First-principles data

crystal & symmetry & case & theory & remark & substitution energy [eV] \\
\hline
AlGa3Cu4Se8 & P1 & point defect P_Se (site 4 of 8), on 1 of 16 sublattice sites & r2SCAN meta-GGA & - & 0.99 \\
Sn3Zn4AuSr2 & C222 & point defect Cd_Zn (site 2 of 3), on 1 of 12 sublattice sites & r2SCAN+rVV10 & - & 0.09 \\
MgCd4S2Se3 & Cm & In substituting for Cd (site 2 of 4), 1 in 12 & optB88-vdW & doubtful: it includes the strain energy of another functional's geometry & 0.69 \\
IrTaSi & F-43m & point defect Ru_Ir, on 1 of 16 sublattice sites & rev-vdW-DF2 & doubtful: it includes the strain energy of another functional's geometry & 1.41 \\
CuScBaSe3 & Cmcm & point defect I_Se (4-fold site), on 1 of 18 sublattice sites & DFT (PBEsol) & - & 1.35 \\
InCa3NSb2 & Immm & point defect Si_Sb, on 1 of 10 sublattice sites & r2SCAN meta-GGA & - & 2.14 \\
BiCuPd6 & P4/mmm & point defect Pb_Bi, on 1 of 4 sublattice sites & rev-vdW-DF2 & doubtful: it includes the strain energy of another functional's geometry & 0.10 \\
SrCuO2 & Cmcm & Zr substituting for Cu, 1 in 8 & r2SCAN meta-GGA & - & -4.83 \\